Calculated properties

Task: estimate the r2SCAN+rVV10 result for a Pt atom (bonded to 4 C, and to Ti of the surface) of intact adsorbed Pt(MeCp)Me3 on bare TiN(100) (coverage 0.86 per nm²) (remark: partly dissociated, with a bond stretched by over 18%).
Answer: shortest Pt–C bond length 2.08 angstrom, longest Pt–C bond 2.19 angstrom, r(Pt_ads–Ti_surf) 2.40 angstrom and height z (z = 0 at the top heavy atom of the adsorbate-free surface) 2.6 angstrom

Q: What does rev-vdW-DF2 give for CH3CH(ads) on TiSi(210) (Si-term., b < c < a) (remark: this method missed its lab check)?
A: The formation energy relative to CH4(g) and H2(g) is 1.02 eV.

Q: What does RPBE give for interstitial H at the metastable form of the coincidence interface of Si-terminated NiSi2(111) with O-terminated α-quartz SiO2(0001) (1 solute per 0.88 nm², 7:4 surface unit cell match, twist angle 19.1°, SiO2 strain 2.4% and 2.4%) (remark: not checked against measurements; an idealized interface, with no sites tried inside the SiO2; the partner has distorted; the clean interface may be only metastable)?
A: The E_seg at the most stable site, relative to a bulk NiSi2 interstitial site (negative = bound) is -1.71 eV.

Q: What does r2SCAN+rVV10//rev-vdW-DF2 give for the surface reaction O3_ads → O2_ads + O_ads on Ir(111) with 5.8 × 10¹⁴ cm⁻² of preadsorbed O (slab cell with a surface area of 1.03 nm²) (remark: not checked against measurements; an adsorbed state may be short-lived; it may split as it lands)?
A: The reaction energy for separately adsorbed reactants and products is -1.91 eV.

Task: estimate the HISS result for P on Si's site next to a vacancy of O in α-quartz SiO2 (space group P3221) (net spin 0 μB at charge +3 and 1 μB at charge +2, in a metastable form at charge +2) (remark: it has rearranged away from the named sites; the pair isn't bound at some charges; an unsure charge correction; such values missed their lab check).
Answer: photon energy of vertical emission on electron capture at charge +3, if radiative 2.41 eV, vertical photoionization energy for electron emission from charge state +2 7.23 eV, vertical luminescence energy for valence-band hole capture, initial defect charge +2 1.74 eV and vertical optical transition energy for hole ionization at q = +3 6.56 eV

Q: What does GGA-PBEsol give for wurtzite-structure Al0.75Sc0.25N with 6.25% cation-site occupancy by silicon and 2.08% charge-compensating metal-site vacancies ((0001)-oriented film at -1% biaxial strain, single Al32Sc12Si3N48 special quasirandom structure) (remark: not checked against measurements)?
A: The a-axis lattice constant is 3.186 angstrom and the unit-cell parameter c is 5.038 angstrom.

Task: estimate the PBE0-D3(BJ)//ωB97X-D3(BJ) result for the EI fragmentation IF + e⁻ → F⁺ + I + 2e⁻ in the gas phase (remark: not checked against measurements).
Answer: thermochemical reaction threshold ΔE(0 K) 20.05 eV

Task: estimate the PBE0-D3(BJ)/SMD//B3LYP-D4 result for aqueous-phase Ti–O bond scission by HF + H3O⁺ in the TiO2 model cluster Ti(OH)2F-OTi(OH)3 (via initial addition of the incoming ligand to the metal, 1 M etchant as a preformed complex, 3 added explicit waters) (remark: this method missed its lab check; the change with temperature is unreliable; the metal has fewer neighbors than in many solids, so may react far more easily than its film; the metal may hold too few waters; ωB97M-V's barriers on metals are below measured ones; forms with a further bridge, which can be much lower, were left out).
Answer: lg(k/s⁻¹) per bond from Eyring theory at 80 °C and c(preassociated etchant) = 1 mol/L 4.5

Q: What does RPBE on rescaled rev-vdW-DF2 geometries give for substitutional Sn at the Co site 0.7 Å below the Si-terminated CoSi2(111) surface (structural relaxation displaces tin from the site) (remark: the same calculation in rev-vdW-DF2 missed its lab check on pure metals; the thin clean slab is slightly more stable with its upper planes slid)?
A: The substitution energy (Sn taken from solid α-Sn, Co returned to ferromagnetic solid Co) is 1.27 eV.

Q: What does HSE06 on r2SCAN geometries give for an O atom (of a hydroxyl; neighbours Zn at 2.07 Å (which has 5 O), Zn at 2.09 Å (5 O), In at 2.26 Å (7 O); H at 0.988 Å; 0.99 Å from the defect) at interstitial H (charge +1; as a hydroxyl; nearest metals Zn at 2.2 Å, Zn at 2.4 Å, Zn at 2.7 Å, In at 2.7 Å and In at 2.9 Å) in amorphous InGaZnO4 (remark: such values missed their lab check; a learned potential made the glass)?
A: The electric quadrupole coupling constant C_Q of the O-17 nucleus is -5.11 MHz and the asymmetry ηQ of the quadrupole coupling tensor is 0.35.

Q: What does ωB97M-V/SMD//B3LYP-D4 give for the first transition state in the aqueous cleavage of the Si-O bond of Si(SiH3)3-OH (a cluster model of silicon) by HF2⁻ (3 further explicit waters, etchant at 1 mol/L, associative path; at this point: Si-F forms and 2 H transfers)?
A: The Si-O WBO (bond to leaving group) is 0.70, the intrinsic atomic orbital (IAO) charge on the Si center is 0.63 e, the IAO-derived partial atomic charge on the O being displaced is -0.86 e and the Wiberg bond order of the Si–F bond being formed is 0.17.

Task: estimate the ωB97M-V//ωB97X-D3(BJ) result for the gas-phase dissociative electron attachment e⁻ + PMe2(NHtBu) → PMe(NHtBu) + CH3⁻ (remark: not checked against measurements).
Answer: thermochemical reaction threshold ΔE(0 K) 2.93 eV

Task: estimate the HSE06 + transition-state theory with r2SCAN prefactors result for the V_O-2H complex in a-InGaZnO with In:Ga:Zn = 5:1:3 (mean value over the sites) (remark: a learned potential made the glass; not checked against measurements; a larger cell would probably lower r2SCAN's barrier at most sites).
Answer: log10 of the lowest-barrier hop rate per second, two H on metals → H2, charge 0, 100 °C -1.7, log10 of the lowest-barrier hop rate per second, two H on metals → H2, charge 0, 250 °C 2.6 and log10 of the lowest-barrier hop rate per second, two H on metals → H2, charge 0, 400 °C 5.0

Task: estimate the PBEsol on r2SCAN geometries result for Na dissolved in Ru (space group P63/mmc, #194) (remark: the same calculation in r2SCAN missed its lab check on differences between solutes).
Answer: Q_vac (equilibrium, from the most stable site) 4.84 eV

Q: What does LAK on r2SCAN geometries give for an In atom (bonded to 6 O; 2.72 Å from the defect) at interstitial H (charge -1; as a hydroxyl; nearest metals In at 2.6 Å, In at 2.7 Å, In at 3.0 Å, In at 3.2 Å and In at 3.2 Å) in amorphous In2O3 (remark: such values missed their lab check, which had only other elements; a learned potential made the glass; it may ionize in a larger cell; metals trap two of the electrons, and in HSE06 such forms are almost never as stable as charge +1; includes a lasting rearrangement of the glass)?
A: The ¹¹⁵In NMR quadrupolar coupling parameter C_Q is 258 MHz.

Q: What does HSE06 + Boltzmann transport with a constant mean free path give for CuHf4P (space group P4/mcc, #124) (relaxed using the r2SCAN functional) (remark: the same calculation in r2SCAN missed its lab check)?
A: The apparent carrier concentration from the magnitude of the mean Hall coefficient at 295 K is 3.15 ×10²² cm⁻³ and the Hall-effect mobility at 295 K per nm of carrier mean free path is 1.13 cm2/V·s.

Q: What does ωB97M-V//ωB97X-D3(BJ) give for the dissociation of gaseous WCl5(NH2)⁻ into WCl5⁻ and NH2 (remark: not checked against measurements; far from the other functionals)?
A: The E_diss at 0 K is 2.56 eV.

Task: estimate the harmonic transition-state theory on RPBE//rev-vdW-DF2 result for the reaction CH2CCHCC* → CHCCHCC* + H* on Sc/Si-terminated ScSi(010) (axes c < a < b).
Answer: log10(k1/s⁻¹), forward step, T = 200 °C 4.0, log10(k1/s⁻¹), forward step, T = 300 °C 5.6, log10(k1/s⁻¹), forward step, T = 400 °C 6.8 and common logarithm of the rate constant of the back reaction in s⁻¹ per site, at 300 °C and unit coverages 5.7

Q: What does LAK on r2SCAN geometries give for ZnO in the P63mc structure containing 5.9×10²⁰ zirconium impurities per cubic centimeter on 1.39% of the zinc lattice positions (periodic neutral impurities, r2SCAN lattice of the undoped host, spin-orbit coupling neglected) (remark: not checked against measurements)?
A: The free-electron count per dopant is 2.

Q: What does PBEsol on r2SCAN+rVV10 geometries give for rutile TiO2 with 2 Al for Ti and 1 O vacancy in 12 formula units (one quasi-random cell, stress-free, space group P1, the ideal rutile cell's axes a ≤ b) (remark: not checked against measurements)?
A: The mean Born dynamical charge of oxygen in the a direction is -2.84 e, the mean O BEC along b is -2.82 e and the mean O Born charge Z* parallel to the c axis is -3.29 e.

Q: What does r²SCAN give for the V_Ti–B complex in Al3Ti (space group I4/mmm, #139) (B coordinated by 5 Al and 3 Ti, host Al displaced from the lattice sites)?
A: The QTAIM atomic charge q(B) is -1.82 e and the boron atomic volume V from Bader partitioning is 16.6 Å^3.

Q: What does r2SCAN ΔSCF on r2SCAN+rVV10 geometries give for a C atom (bonded to 2 H and 2 C; one of 2 alike) of intact adsorbed BuNH2 on Mo(110)-(2×1)-O (θ = 1/2, 3-fold hollow sites) (surface coverage 0.89 nm⁻²) (remark: not checked against measurements)?
A: The initial-state part of the C 1s shift (relative to C bonded to 2 H and 2 C in gaseous BuNH2, 1.52 and 1.52 Å from its heavy neighbours, after adding the adsorbate-free surface's work function) is 1.12 eV.

Task: estimate the rev-vdW-DF2 result for the Langmuir–Hinshelwood step Al(CH3)2* + RhCl(CO)2* → Al(CH3)2Cl* + Rh(CO)2* on Rh(211) (remark: this method missed its lab check; the barrier may be far too high, as the path may not begin at the reactant's lowest pose; only an estimate, as no saddle converged; further bonds break past the saddle).
Answer: reaction barrier referenced to the separately adsorbed reactants 1.48 eV

Q: What does DD-PBE0 give for oxygen vacancy in amorphous indium–zinc oxide (In:Zn atomic ratio 1:1) (averaged across sites, EF at the CBM, relative to half the O2 energy) (remark: a learned potential made the glass; not checked against measurements)?
A: The E^f (q = +2) is 3.15 eV.

Task: estimate the r2SCAN+rVV10 on rescaled rev-vdW-DF2 geometries result for subsurface P_i in MoSi2(112) (tetragonal, Si termination) (areal phosphorus concentration 1.2 nm⁻², lowest-energy configuration with the atom 2.15–4.3 Å below the surface) (remark: the same calculation in rev-vdW-DF2 missed its lab check on pure metals; metastable, as a structure with a displaced host atom lies over 1 eV lower).
Answer: phosphorus absorption energy (gas reference: PH3 minus 3/2 H2, negative for exothermic uptake) 5.44 eV and energy referenced to phosphorus adsorbed on the surface 6.42 eV

Q: What does ωB97X-D3(BJ) give for gaseous YCp2⁻ (singlet, anion of: bis(cyclopentadienyl)yttrium)?
A: The min. Y-C distance (centre to ligand) is 2.646 angstrom, the longest Y(center)–C(ligand) distance is 2.669 angstrom and the θ(Cp-Y-Cp) is 129 °.

Task: estimate the r²SCAN result for an O atom (bonded to 2 In and 2 Zn; 2.24 Å from the defect) at an O vacancy (charge +2; the missing O was bonded to 1 In and 4 Zn; nearest metals Zn at 2.0 Å, Zn at 2.0 Å, In at 2.3 Å, Zn at 2.8 Å and Zn at 2.9 Å) in a-In-Zn-O (cation ratio In:Zn = 1:3) (remark: such values missed their lab check; a learned potential made the glass).
Answer: electric quadrupole coupling constant C_Q of the O-17 nucleus 1.41 MHz and asymmetry ηQ of the quadrupole coupling tensor 0.29

Task: estimate the PBE0-D3(BJ)//ωB97X-D3(BJ) result for the electron-impact fragmentation of NiFCl gas into the cation NiF⁺ and the atomic anion Cl⁻ (remark: not checked against measurements).
Answer: thermochemical reaction threshold ΔE(0 K) 9.87 eV

Task: estimate the HSE06 on r2SCAN geometries result for a Ga atom (bonded to 4 O; 2.83 Å from the defect) at interstitial H (charge +1; as a hydroxyl; nearest metals Ga at 2.5 Å, Ga at 2.5 Å, Ga at 2.7 Å, Ga at 2.7 Å and Ga at 2.8 Å) in a-InGaZnO (In:Ga:Zn = 1:4:1) (remark: such values missed their lab check; a learned potential made the glass).
Answer: ⁷¹Ga quadrupolar coupling constant C_Q 21.0 MHz

Task: estimate the r²SCAN result for Co migration by the vacancy mechanism in Nb (space group Im-3m) (path: the lowest for long-range travel, on Nb's site, paired with a vacancy of Nb) (remark: an unconfirmed saddle; the same calculation in PBEsol missed its lab check).
Answer: minimum eigenvalue of ΔPij = Pij(saddle) − ⟨Pij(ground state)⟩, averaged over orientations, P being the elastic dipole tensor (positive for expansion) -1.6 eV, intermediate principal value of the saddle-point elastic dipole tensor relative to the orientation-averaged ground state (positive = expansive) 5.0 eV and largest principal value of the saddle-point elastic dipole tensor relative to the orientationally averaged ground-state dipole tensor (positive for lattice expansion) 5.0 eV

Task: estimate the r²SCAN result for monoclinic Hf0.5Zr0.5O2 (P21/c) missing 1.56% of its O atoms, with the resulting vacancies uncompensated (coherent with the (111) plane of the polar phase at +2% biaxial strain, in its own most stable orientation, one SQS supercell (Hf16Zr16O63)) (remark: not checked against measurements).
Answer: shortest lattice parameter of the pseudocubic cell 4.964 angstrom, middle pseudocubic lattice parameter 5.122 angstrom and longest pseudocubic axis 5.332 angstrom

Q: What does ωB97M-V//ωB97X-D3(BJ) give for the gas-phase ion-pair formation e⁻ + tBuNHNH2 → (CH3)3CNNH2⁺ + H⁻ + e⁻ (parent molecule: tert-butylhydrazine) (remark: not checked against measurements)?
A: The thermochemical reaction threshold ΔE(0 K) is 9.15 eV.